Crystal & Space group & Case & Functional & Remark & Result \\
\hline
β-Ga2O3 & C2/m & interstitial Au, with the pure elements as reservoirs & HSE06 & a lower state may be missing; not checked against measurements & formation energy (E_F = E_g/2) 4.35 eV; most stable charge state with the Fermi level at midgap 1 e; energy of formation for net charge +3 with the electron chemical potential at the VBM -0.24 eV; energy of formation for net charge +1 with the electron chemical potential at the VBM 2.24 eV \\
zinc-blende GeSi & F-43m & C replacing Si, μ_i = μ_i(pure element) for every species & r2SCAN with HSE06 band edges & not checked against measurements & formation energy (E_F = E_g/2) 2.40 eV; most stable charge state with the Fermi level at midgap 0.00 e \\